First-principles data

crystal & case & functional & remark & SD over samples of E_f,min + Em,LR, q = +1 [eV] \\
\hline
H at an interstitial site in amorphous In-Sn-Zn oxide (In:Sn:Zn = 4:1:1 at. ratio) & Fermi energy at EC, chemical potential set by ½H2 & HSE06 & a learned potential made the glass; the activation energy is too high, to judge by measurements on In-Ga-Zn oxides & 0.13 \\